Computed values

[r²SCAN+U] MnCrF4 (space group P21/c), (010) surface, ending in F over F and MnCr: site-projected magnetic moment of the outermost Mn atoms = 4.18 Bohr magnetons, site-projected magnetic moment of the outermost Cr atoms = 3.10 Bohr magnetons
[r²SCAN+rVV10 with HSE06 band edges] BaSb2Se4 (space group P2_1/c), substitutional Co impurity at the Sb site, 4e (0.4, 0.03, 0.59): zero-phonon line for electron capture in charge state 0 = 1.31 eV, E_rel (e⁻ capture at q = 0) = 0.62 eV, mean phonon energy of the q → q − 1 electron-capture transition with q = 0 = 15 meV, S (Huang–Rhys, lower bound) for e⁻ capture at q = 0 = 41.4, classical activation energy for non-radiative electron capture by a centre of charge 0 = 0.19 eV, free-to-bound emission peak (radiative electron capture, initial q = 0) = 0.69 eV
[r²SCAN] TiNiBe4 (space group F-43m): heat of formation = -0.3 eV/atom
[r²SCAN] Ba4Hf3O10 (space group I4/mmm), (100) face, Ba4Hf3O10-terminated, with Ba4Hf3O10 beneath: E − E_VBM of occupied surface states = 0.79 eV, onset of empty surface states below the bulk CB edge = 0.50 eV, half the trace of the surface stress tensor (tensile positive) = 1.7 N/m
[HSE] RbVF4·2H2O (space group C2/c), (100) face, terminated by half a plane of Rb, with H beneath, from the bulk band edges: electron affinity (EA) = 1.9 eV
[r²SCAN] BaBiO(BO3) (space group Pnma), (001) face, Ba-terminated, with 2 O beneath, from the bulk band edges: ionization energy = 5.0 eV
[r²SCAN+rVV10 with HSE06 band edges] CsAgHfTe3 (space group P2_1/m), substitutional Nb impurity at the Hf site: unpaired-spin count for q = 0 = 1, unpaired-spin count for q = -1 = 2
[r²SCAN] Ta5Si1.5Ga1.5 (space group I4/mcm), randomly mixed alloy: mixing energy = -28.1 meV/atom, regular-solution coefficient of the mixing energy = -0.300 eV per shared site, density ρ = 13.46 g/cm³, relative excess volume V^E/V_Vegard = 0.1 %